* cubic Ti6PdZn (space group Pm-3): r2SCAN nearest neighbours (Ti–Ti) 2.50 Å, nearest neighbours (Ti–Zn) 2.82 Å, nearest neighbours (Ti–Pd) 2.83 Å
* orthorhombic Mg2HfPd3 (space group Cmmm): r2SCAN nearest neighbours (Mg–Pd) 2.75 Å, nearest neighbours (Hf–Pd) 2.76 Å
* PbBiPuO6 (space group P-31c): r2SCAN nearest neighbours (Pu–O) 2.01 Å, nearest neighbours (Bi–O) 2.35 Å, nearest neighbours (Pb–O) 2.55 Å
* tetragonal PaSnN (space group P4/nmm): r2SCAN nearest neighbours (Pa–N) 2.29 Å, nearest neighbours (Sn–Sn) 3.08 Å
* cubic TiFeCoGe (space group F-43m): r2SCAN nearest neighbours (Fe–Ge) 2.51 Å, nearest neighbours (Ti–Co) 2.51 Å, nearest neighbours (Ti–Fe) 2.51 Å
* tetragonal Ca2Ni3PdGe4 (space group P-4m2): r2SCAN nearest neighbours (Ni–Ge) 2.36 Å, nearest neighbours (Pd–Ge) 2.46 Å, nearest neighbours (Ca–Ge) 3.14 Å
* Li4LaCu3F12 (space group Im-3): r2SCAN nearest neighbours (Cu–F) 1.97 Å, nearest neighbours (Li–F) 1.98 Å, nearest neighbours (La–F) 2.57 Å
* C17H14NOP (space group P-1): r2SCAN+rVV10 nearest neighbours (H–N) 1.04 Å, nearest neighbours (C–H) 1.08 Å, nearest neighbours (C–O) 1.25 Å, nearest neighbours (C–N) 1.36 Å, nearest neighbours (C–C) 1.37 Å, nearest neighbours (C–P) 1.82 Å
* tetragonal ScMn2Pt9 (space group P4/mmm): r2SCAN nearest neighbours (Mn–Pt) 2.76 Å, nearest neighbours (Pt–Pt) 2.76 Å, nearest neighbours (Sc–Pt) 2.78 Å
* tetragonal BaAgZnSn2 (space group I-4m2): r2SCAN nearest neighbours (Ag–Sn) 2.79 Å, nearest neighbours (Zn–Sn) 2.79 Å, nearest neighbours (Ba–Sn) 3.68 Å
* HfZr5 (space group Cmmm): r2SCAN nearest neighbours (Hf–Zr) 3.18 Å, nearest neighbours (Zr–Zr) 3.18 Å
* K2(HCO3)F·H2O (space group P21/m): r2SCAN nearest neighbours (H–O) 0.98 Å, nearest neighbours (C–O) 1.25 Å, nearest neighbours (H–F) 1.52 Å, nearest neighbours (K–F) 2.68 Å
* tetragonal Ca2AgGa7 (space group P-4m2): r2SCAN nearest neighbours (Ga–Ga) 2.46 Å, nearest neighbours (Ag–Ga) 2.61 Å, nearest neighbours (Ca–Ga) 3.24 Å
* NaMgNiAtO6 (space group P312): r2SCAN+U nearest neighbours (At–O) 2.01 Å, nearest neighbours (Mg–O) 2.07 Å, nearest neighbours (Ni–O) 2.09 Å, nearest neighbours (Na–O) 2.56 Å
* tetragonal TlBa2O3Br (space group P4/nmm): r2SCAN nearest neighbours (Tl–O) 2.18 Å, nearest neighbours (Ba–O) 2.48 Å, nearest neighbours (Ba–Br) 3.35 Å
* orthorhombic LaSe2F (space group Imma): r2SCAN nearest neighbours (La–F) 2.42 Å, nearest neighbours (Se–Se) 2.45 Å
* ZrTa4 (space group I4/m): r2SCAN nearest neighbours (Ta–Ta) 2.84 Å, nearest neighbours (Zr–Ta) 3.00 Å
* La(SeO3)F (space group P21/c): r2SCAN nearest neighbours (Se–O) 1.68 Å, nearest neighbours (La–F) 2.35 Å
* monoclinic AcAg2O4 (space group C2/c): r2SCAN nearest neighbours (Ag–O) 2.01 Å, nearest neighbours (Ac–O) 2.61 Å
* Na3LiNp2N6 (space group C2/m): r2SCAN nearest neighbours (Np–N) 1.97 Å, nearest neighbours (Li–N) 2.32 Å, nearest neighbours (Na–N) 2.45 Å
* triclinic KHgFe2I8 (space group P-1): r2SCAN+U+rVV10 nearest neighbours (Fe–I) 2.57 Å, nearest neighbours (Hg–I) 2.90 Å, nearest neighbours (K–I) 3.92 Å
* Sr2RuAuN (space group P4/mmm): r2SCAN nearest neighbours (Ru–N) 1.89 Å, nearest neighbours (Sr–N) 2.70 Å, nearest neighbours (Sr–Au) 3.29 Å
* monoclinic CsSc5S8 (space group C2/m): r2SCAN nearest neighbours (Sc–S) 2.49 Å, nearest neighbours (Cs–S) 3.59 Å
* La3IrAu (space group Cmcm): r2SCAN nearest neighbours (La–Ir) 2.86 Å, nearest neighbours (La–Au) 3.08 Å